1. HfSiO4 in I41/amd, P on Si's site, net spin 0 μB at charge +1 and 1 μB at charge 0: r²SCAN (remark: one charge is never the lowest (negative U); the carrier changes its orbital on the way; such barriers missed their lab check, and real ones can be far lower) hole capture barrier E_b (classical, CCD, initial charge state q = 0) 1.10 eV
2. Ge, Bi-vacancy complex (V_Ge–Bi_Ge), total magnetic moment 1 μB for q = -2 and 0 μB for q = -3: r²SCAN (remark: depends on the cell's size; one charge would lose its carrier to a band; such values missed their lab check) E_rel (q = -2, from the q = -3 geometry) 0.03 eV, S (q = -2, from the q = -3 geometry) 2.1, effective harmonic phonon energy of the q = -2 potential energy curve in the -2/-3 configuration coordinate diagram 12 meV, E_rel (q = -3, from the q = -2 geometry) 0.03 eV, S (q = -3, from the q = -2 geometry) 2.3, effective harmonic phonon energy of the q = -3 potential energy curve in the -2/-3 configuration coordinate diagram 13 meV
3. bare amorphous HfO2, reaction SiMe3(NMe2) → SiMe3* + NMe2* (SiMe3(NMe2) = (dimethylamino)trimethylsilane), 1.19 nm² cell: HSE06-D3(BJ)//r²SCAN+rVV10 (remark: not checked against measurements; one patch of a glass that a learned potential made) reaction energy to the adsorbed products relative to the separated reactants (annealed surface) -2.84 eV
4. CH2C(CH)OH* → CH2C(CH)O* + H* on Pt(111): RPBE//rev-vdW-DF2 activation barrier relative to the adsorbed reactant 0.90 eV
5. Cl-terminated Si(001)-2×1 (except at the reaction site), reaction SnH4(g) → SnH3* + H* (dissociative adsorption) at the two atoms of one dimer (bare Si and bare Si), periodic cell with a 2.36 nm² cross section: r²SCAN+rVV10 change in the slab's outward dipole per supercell on going from the initial surface to the saddle point 0.52 e Å, transition-state Hirshfeld charge of the reacting tin atom 0.46 e, transition-state Hirshfeld charge of the reacting hydrogen atom -0.07 e, change in the cell's outward dipole (with the products adsorbed, from the surface before the step) 0.13 e Å
6. a-Si3N4 with an areal density of 4.3 per nm² for NH2 and 4.3 per nm² for NH, (cyclopentadienyl)trimethoxohafnium adsorbed on a full inhibitor layer of acetic acid (bound by AcOH + NH2* → C2H3O2* + NH3; 4.3 per nm²), less one molecule per cell,, lateral cell area: 1.16 nm²: transition-state theory on HSE06-D3(BJ)//r²SCAN+rVV10 (remark: not checked against measurements; one patch of a glass that a learned potential made; the slab has a lower form; with estimated vibrations) E_a(molecular desorption, 250 °C) in the Arrhenius rate law 0.90 eV, log10 of the first-order rate constant for molecular desorption in s⁻¹ at 150 °C 7.6, log10 of the first-order rate constant for molecular desorption in s⁻¹ at 250 °C 9.7, log10 of the first-order rate constant for molecular desorption in s⁻¹ at 350 °C 11.1
7. vacant O site near the interface of orthorhombic-phase Hf0.5Zr0.5O2(100) on amorphous SiO2, 1.8 Å into the amorphous SiO2 from interface 1, total charge 0, reaction: Si-Si + a free H atom → Si• + H-Si, or a bridge of H: RPBE (remark: one path at one site in one model; an end point may not be fully relaxed; may include a change elsewhere in the stack; more than one step, with one saddle converged; the path dips below its end; not checked against measurements) energy of the transition state relative to the final state 0.19 eV
8. TiN (100), bare, reaction Ru(EtCp)(dmpd) → Ru(EtCp)* + dmpd* (Ru(EtCp)(dmpd) = (2,4-dimethylpentadienyl)(ethylcyclopentadienyl)ruthenium) at a full inhibitor layer of pyridine (bound by pyridine → C5H4N* + ½ H2; 4.5 per nm²), less one molecule per cell,, 1.78 nm² surface unit cell, gas-phase pressure of 10 Pa: transition-state theory on r²SCAN+rVV10 (remark: not checked against measurements; a structure isn't fully relaxed; from a constrained structure, not a true saddle; its electronic state is in doubt; the final products' energy is unknown; with estimated vibrations) log₁₀ of the net reaction rate per surface site (s⁻¹) at 150 °C, side reactions ignored -79.7, log₁₀ of the net reaction rate per surface site (s⁻¹) at 250 °C, side reactions ignored -64.7, log₁₀ of the net reaction rate per surface site (s⁻¹) at 350 °C, side reactions ignored -54.6
9. R3m-structured InGaZnO4 with 4.9×10²⁰ Hf atoms per cubic centimeter in place of 4% of its Ga atoms, non-SOC calculation, crystal with distinct Ga and Zn layers, ordered array of charge-neutral dopants, undoped lattice constants from r2SCAN: TASK on r²SCAN geometries (remark: not checked against measurements) mean energy of the Hf d level in the conduction band relative to the VBM 6.13 eV, E_bottom(Hf d level in CB) − E_V 5.93 eV, upper limit of the conduction-band Hf d level above the valence band maximum (VBM) 6.32 eV, filling fraction of the Hf d band within the conduction band 0.0 %, Hf contribution to the Hf d-derived level in the conduction band 43 %
10. InGaZnO4 (amorphous, quench rate = 270 K/ps), Zn atom (bonded to 4 O at 1.93 to 2.18 Å), defect-free, melt-quenched sample 4: r²SCAN (remark: such values missed their lab check; a learned potential made the glass) nuclear quadrupole coupling constant C_Q of ⁶⁷Zn 25.9 MHz, asymmetry parameter of the nuclear quadrupole interaction 0.48
11. fcc Cu(110) roughened by a half-monolayer strip of its own atoms between two straight steps, step edges separated by terraces of approximately 14.3 Å, cell area in the surface plane 72 Å²: LAK + Boltzmann transport (remark: the same calculation in r2SCAN missed its lab check) fraction of drift momentum lost in surface scattering, 1 - p (0 if specular) 0.231, thickness-normalized surface resistivity contribution, Δρ·t per surface, thick film, current-direction average 3.04 μΩ cm nm, thick-film resistivity increase times thickness per surface for current along [1-10], parallel to the steps 0.83 μΩ cm nm, thick-film resistivity increase times thickness per surface for current along [001], perpendicular to the steps 5.25 μΩ cm nm
12. low quartz (SiO2), Au in an interstitial position (Au_i), charge +2, spin 1/2, about C2 symmetry, nucleus: O with 2 Si at 1.70 Å and 1 Au at 2.04 Å, 2.04 Å from the atom with the most spin, mean of 2 alike: r²SCAN on HSE06 geometries oxygen-17 quadrupole coupling constant (QCC) 6.83 MHz, Voronoi spin population of the atom 0.074 electrons
13. V_O in a-In-Ga-Zn-O (In:Ga:Zn = 4:1:1), averaged over O sites coordinated by 2 In, 1 Ga and 1 Zn: r²SCAN (remark: a learned potential made the glass; not checked against measurements) ΔE relative to the O-site average, q = +2 -0.09 eV
14. fluorinated monoclinic HfO2(-111), with 18.3 F per nm², reaction Hf* + 4 F* + 3 Zn(C2H5)2(g) → Hf vacancy + HfF(C2H5)3(g) + 3 ZnF(C2H5)(g) at a top Hf atom (originally bonded to already come out onto the surface, 6.3 Å from its site, and has 6 F), in a rebuilt form of the surface, 1.31 nm² cell: rev-vdW-DF2//r²SCAN+rVV10 (remark: r2SCAN+rVV10 missed its lab check on which materials etch; the surface has many rebuilt forms, and lower ones may exist; the surface is metastable, as it has a lower form) overall reaction energy per atom removed 5.73 eV
15. first transition state in the aqueous cleavage of the Ge-O bond of Ge(OH)2F-OSiH3 (a cluster model of SiGe's oxide) by OH⁻, 3 further explicit waters, etchant at 1 mol/L, associative path; at this point: Ge-O forms and 2 H transfers: ωB97M-V/SMD//B3LYP-D4 WBI of the Ge–O bond to the leaving group 0.70, q_IAO(central Ge) 1.75 e, IAO atomic charge on the departing O atom -0.98 e, bond order (Wiberg) of the nascent Ge–O bond 0.33
16. P63mc phase of ZnO incorporating 2.6×10²¹ Ga atoms per cm³ in place of 6.25% of its Zn atoms, non-SOC calculation, ordered array of neutral impurities, host at its undoped r2SCAN lattice constants: HSE06 on r²SCAN geometries (remark: not checked against measurements) E_F − E_CBM 1.841 eV
17. bare Ru(0001), N atom (bonded to 3 C, and to Ru of the surface; one of 2 alike) of intact adsorbed 1,3-dimethylimidazol-2-ylidene, coverage 0.99 per nm²: r²SCAN on r²SCAN+rVV10 geometries initial-state Bader charge of N (no core hole) -1.18 e, atoms-in-molecules (AIM) charge on N with the core vacancy present and its charge counted -1.17 e, change in adsorbate Bader electron population from the ground state to the core-hole state (overestimates electron transfer) 0.81
18. Hf0.5Zr0.5O2 (polar orthorhombic Pca2₁) doped with Y on 6.25% of the cation sublattice and charge-balanced by vacancies on 1.56% of O sites, (111) film, ε_xx = ε_yy = -1%, single SQS cell (Hf15Zr15Y2O63): r²SCAN+rVV10 V per cation 33.51 Å3, mean displacement of the anions along the polar axis from the cubic fluorite positions 0.276 angstrom, σ_in-plane, mean (+ tensile, − compressive) -3.7 GPa
19. V_O in a-In-Ga-Zn-O (In:Ga:Zn = 1:4:1), N = 174 atoms, sample 5: DD-PBE0 (remark: a learned potential made the glass; not checked against measurements) E_C − ε(+2/0) with each charge state at its lowest-energy site 0.66 eV
20. tetragonal (P42/nmc) HfO2 with Si on 12.5% of the cation sites, with the dopants filling adjacent cation planes in turn, normal to the polar phase's a axis, stress-free, Hf28Si4O64 cell: GGA-PBEsol (remark: the same calculation in r2SCAN+rVV10 missed its lab check; the tetragonal cell is distorted, and is tetragonal only on average) energy above the polar orthorhombic phase (Pca2_1) -15.4 meV per formula unit
21. heterogeneous reaction Rh(CH2CHCH2)3(gas) + 18 H2O(gas) → Rh(solid) + 9 CO2(gas) + 51/2 H2(gas): RPBE//rev-vdW-DF2 (remark: this method missed its lab check, putting depositions too far uphill) ΔE_elec of reaction 6.67 eV, reaction Gibbs energy at 200 °C with all gaseous species at partial pressures of 1 bar -5.65 eV, reaction Gibbs energy at 300 °C with all gaseous species at partial pressures of 1 bar -7.29 eV, reaction Gibbs energy at 400 °C with all gaseous species at partial pressures of 1 bar -9.00 eV
22. gas-phase reaction GeMe3(NHtBu) → GeMe3(NH2) + Me2C=CH2: PBE0-D3(BJ) (remark: not checked against measurements) heat of reaction at 298 K (ΔH, negative if exothermic) 65.9 kJ/mol, ΔS_rxn at 298 K and 1 bar 191 J/(mol K)
23. Co(EtCp) adsorbed on Al/Co-terminated CoAl(110): r²SCAN+rVV10//rev-vdW-DF2 (remark: the same calculation in rev-vdW-DF2 missed its lab check; the energy of spin polarization is rev-vdW-DF2's; the slab's lower magnetic state isn't used) formation energy referenced to solid Co and gas-phase CH4 and H2 6.85 eV
24. gas-phase reaction BCl2(NHMe) → BHCl2 + HN=CH2: ωB97M-V//PBE0-D3(BJ) (remark: not checked against measurements) heat of reaction at 298 K (ΔH, negative if exothermic) 243.3 kJ/mol, ΔG_rxn at 298 K and 1 bar 195 kJ/mol, ΔG_rxn at 500 K and 1 bar 163 kJ/mol, ΔG_rxn at 700 K and 1 bar 131 kJ/mol
25. gas-phase dissociative ionization e⁻ + Cu(acac)(PF3) → Cu(PF3)⁺ + acac + 2 e⁻, acac: acetylacetonato: r²SCAN-D4//ωB97X-D3(BJ) (remark: not checked against measurements) 0 K thermochemical threshold energy 11.35 eV
26. loss of NSi2H6 from GaCl2(NSi2H6) to give GaCl2 in the gas phase: ωB97M-V//ωB97X-D3(BJ) (remark: not checked against measurements) bond strength (BDE, 0 K) 3.89 eV
27. Si–N bond cleavage in Si(OH)3-NH2 (silicon nitride cluster model) via acid hydrolysis with aqueous H3O⁺, 6 additional explicit water molecules, 1 M etchant, associative mechanism: PBE0-D3(BJ)/SMD//B3LYP-D4 (remark: this method missed its lab check; in ωB97M-V/SMD it lies below a neighboring minimum, so is no barrier from that side) G_rel of the 2nd TS (H transfer, 25 °C, reference: reactants at infinite separation) -14.7 kJ/mol
28. monoclinic ZrO2, space group P21/c, doped with potassium (6.25% of cation sites) and containing 4.69% compensating oxygen vacancies, zero stress, one Zr30K2O61 special quasirandom structure (SQS): r²SCAN+rVV10 effective number of nearest neighbors of K 5.0, average bond distance of K to its bonded neighbors 2.543 angstrom, effective number of nearest neighbors of Zr 6.4, average bond distance of Zr to its bonded neighbors 2.132 angstrom, effective number of nearest neighbors of O 3.3, average bond distance of O to its bonded neighbors 2.135 angstrom
29. *BH3 → *BH2 + *H on (CH3)3CN*-precovered Mo(110), 1.7 (CH3)3CN* nm⁻², simulation cell of 1.75 nm² in the surface plane: optB88-vdW//rev-vdW-DF2 (remark: the same calculation in rev-vdW-DF2 missed its lab check on clean surfaces' barriers; any barrier to entering the layer is left out) transition-state energy referenced to the vapor-phase reactant -2.51 eV
30. O vacancy decorated with NH near the interface of amorphous HfO2 on amorphous InGa3Zn2O8, distance from interface 1 into the amorphous InGa3Zn2O8: 0.7 Å: HISS (remark: one site in one model; a nearby site is lower; a lower state of another sort isn't counted; a lower structure may be missing; the passivant doesn't stay bonded at the defect; includes a wider rearrangement of the stack; not checked against measurements) E_pass (N2 and H2 molecular references, < 0 if exothermic) at E_F = E_midgap of amorphous InGa3Zn2O8 -0.39 eV, passivation energy, NH3 in and H2 out, exothermic < 0, Fermi level at amorphous InGa3Zn2O8 mid-gap 0.84 eV
31. gas-phase dissociative ionization e⁻ + SiMe3(NiPr2) → SiMe2(NiPr2) + CH3⁺ + 2 e⁻: PBE0-D3(BJ)//ωB97X-D3(BJ) (remark: not checked against measurements) 0 K thermochemical threshold energy 13.68 eV
32. Mn + Ag system (two neutral atoms in free space), lowest state found, impact parameter b = 0, vs. E_cm: scalar-relativistic CCSD(T) (remark: not checked against measurements) minimum approach distance at an energy of 1 eV 1.991 angstrom, minimum approach distance at an energy of 3 eV 1.842 angstrom, minimum approach distance at an energy of 10 eV 1.606 angstrom, minimum approach distance at an energy of 30 eV 1.353 angstrom, minimum approach distance at an energy of 100 eV 1.058 angstrom, minimum approach distance at an energy of 300 eV 0.820 angstrom